We ran DFT (r2SCAN) on La2PdGe [Amm2] and found that its ΔE$_{f}$ is -0.9 eV atom⁻¹. When Eu3MnO6 [R-3] is calculated with r2SCAN+U, the ΔE$_{f}$ is -2.9 eV atom⁻¹.